Computed values

## L12 TaCo3 (space group Pm-3m), -3% uniaxial strain along [111]
r²SCAN results
remark: doubtful
energy relative to the unstrained cell: 16.12 meV/atom

## Cu2Rh7Sr3 (space group R-3m)
PBEsol+DMFT results
largest lasting moment of a d shell in the paramagnet: 0.159 μB
largest instantaneous moment of a d shell: 1.176 μB
mass enhancement of the quasiparticles: 1.253

## ScSbRu2O6 (space group C2/m)
MACE-MPA-0 (machine-learned potential) results
lowest optical phonon at the zone centre (negative if imaginary): -283.2 cm⁻¹

## Zn6PbS7 (space group R3m), fixed CdZn6S7 cell
GGA-PBEsol results
computed band gap: 0.7 eV

## HgAuSc (space group P4/mmm)
PET-OMAD-S (machine-learned potential) results
lowest optical phonon at the zone centre (negative if imaginary): 52.79 cm⁻¹

## zinc-blende beryllium telluride, -2.4% axial strain in the [110] direction
GLLB-SC results
computed smallest direct gap: 4.486 eV
experiment: unstrained BeTe (F-43m): smallest direct gap 4.1 eV (298 K)

## CuCo3LuC (space group P6/mmm), +1.6% axial strain in the [0001] direction
GGA-PBEsol results
volume: 12 Å³/atom

## titanium(II) selenide (space group Pnma), biaxial ε∥ = -2.4%, (001) plane
LAK results
density of states within about 0.2 eV of the Fermi level: 0.475 states/eV per atom

## V10Si6C (space group P-31m)
PET-MAD-S 1.6 (machine-learned potential) results
remark: without LO-TO splitting
highest zone-center phonon frequency: 602 cm-1

## C2I4O2Pt2 (space group C2/c), biaxial ε∥ = -0.75%, (001) plane
rVV10 results
energy relative to the unstrained cell: 0.120 meV/atom
mean in-plane stress, positive in tension: -0.088 GPa

## InZr4Lu (space group Cmmm)
HSE12s+SOC results
volume: 24 Å³/atom

## Ta8Ru3Cd (space group P4/mmm)
GGA-PBEsol results
formation energy: -0.1 eV/atom

## Al4InGaP4As2 (space group Cm)
B3LYP results
computed smallest direct gap: 2.873 eV

## FeTlH6 (space group R-3)
PBEsol+SOC results
remark: not the ground state
largest spin moment on one atom: 1.892 μB
largest orbital moment on one atom, in size: 0.111 μB

## Au4ScCa3 (space group P4/mmm)
r²SCAN results
volume: 22 Å³/atom

## ZnCaO2 (space group Pmmn), biaxial ε∥ = +2.4%, (001) plane
GGA-PBEsol results
computed band gap: 2.2 eV